Calculated properties

compound, symmetry, system, functional, electronic density of states near the Fermi level (within about 0.4 eV) [states/eV per atom]
Ca₂AgCu₄Ga₃, "C222, No. 21", "cadmium substituting for gallium (Cd_Ga) (5-fold site), 1 out of 9", DFT-r2SCAN, 0.416